crystal; symmetry; method; mean interatomic distance between molybdenum and its 7 nearest neighbouring atoms [Å]; mean interatomic distance between tungsten and its 7 nearest neighbouring atoms [Å]
B6Mo2Ta3W; No. 5; DFT (r2SCAN); 2.388; 2.384